Crystal & Symmetry & System & Theory & Substitutional energy [eV] \\
\hline
rhombohedral Nb3TaC3 & R3m & point defect Mo_Nb (site 2 of 3), (0001) biaxial strain ε∥ = +1.5% (ordered-cell indexing), 1 of 12 sublattice sites & GGA-PBE & 0.5 \\